Simulation summary

InAs₂O₆ (P6₃, #173) by DFT-HSE06 -> calculated band gap 4.03 eV